First-principles data

In4Ag11Sm5 (space group I4/m)
functional: DFT-r2SCAN
remark: 4f moments left out
net magnetic moment μ: 0.00 μB per atom

ScNaSe2 (space group R-3m)
functional: r2SCANh
net magnetic moment μ: 0.00 μB per atom